Calculations on the substitutional-interstitial Zn-H pair (Zn on the Cu site) in Cu (copper) (Fm-3m) (108-site supercell, 3.10 Å apart, sharing 3 host neighbours, H beside 6 Cu) with r2SCAN (remark: not checked against measurements) yield a binding energy (positive if they attract) of 0.006 eV.